Formula; Space group; Case; Theory; Remark; Result
monoclinic HfO2; P21/c; N on O's site next to Sc on Hf's site, charge -1, spin 1/2, on the O site with 4 Hf at a mean 2.20 Å, about C1 symmetry, nucleus: O with 2 Hf at 2.04 to 2.10 Å and 1 Sc at 2.07 Å, 2.63 Å from the atom with the most spin, mean of 2 alike; HSE06 hybrid DFT; this charge is never the stable one; "isotropic hyperfine parameter a for ¹⁷O -14.2 MHz; electron–nuclear dipolar coupling constant T for ¹⁷O (A∥ = A_iso + 2T) -6.28 MHz; spin density integrated over the atom's Voronoi cell 0.036 electrons; integrated s spin density inside the atomic PAW sphere 0.002 electrons; p-orbital spin population in the atom's PAW sphere 0.030 electrons"
corundum (alumina); -; Zn dopant on an Al site neighboring a Mg dopant on an Al site, charge 0, spin 1, about C1 symmetry, nucleus: O with 2 Al at 1.84 to 1.94 Å, 1 Zn at 1.93 Å and 1 Mg at 2.06 Å, 2.92 Å from the atom with the most spin; r²SCAN on HSE06 geometries; in a test radical the isotropic part was over 25% off the all-electron value; "isotropic hyperfine parameter a for ¹⁷O -19.5 MHz; electron–nuclear dipolar coupling constant T for ¹⁷O (A∥ = A_iso + 2T) -23.3 MHz"